1. TiIrO4 in I-4m2, (100) surface plane, t_film = 3.9 Å: PBE surface energy γ 0.53 J/m²
2. LuScSbBi in R3m, (11-20) surface plane, t_film = 8.6 Å: LDA (remark: doubtful: it includes the strain energy of another functional's geometry) surface energy γ 1.18 J/m²
3. FeB-type TiSi in Pnma, (100) surface, 9.7 Å film: PBEsol surface energy γ 2.60 J/m²
4. Pb3SSe2 in Immm, (001) surface, 12.8 Å film: r2SCAN surface energy γ 0.33 J/m²
5. rutile SnO2 in P4_2/mnm, (001) surface plane, t_film = 9.7 Å: SevenNet-l3i5 (machine-learned potential) surface energy γ 1.73 J/m²
6. CsTlP2S6 in Imm2, (100) surface, 7.1 Å film: PET-OMat-S (machine-learned potential) surface energy γ 0.05 J/m²
7. ZrWC in P3m1, (11-20) surface plane, t_film = 6.3 Å: r2SCAN (remark: doubtful: it includes the strain energy of another functional's geometry) surface energy γ 2.80 J/m²
8. 4H-Ag in P6_3/mmc, (0001) surface plane, t_film = 7.1 Å: LDA (VWN) (remark: doubtful: it includes the strain energy of another functional's geometry) surface energy γ 1.13 J/m²; vs experimental value: Ag (Fm-3m): mean surface energy 1.14 J/m²